Computed values

formula; space group; theory; remark; E_f [eV/atom]
TaRu₃Co₂; P-6m2; DFT-r2SCAN; -; 0.21
MgHfO₃; Cmcm; DFT (LDA); doubtful: it includes the strain energy of another functional's geometry; -3.35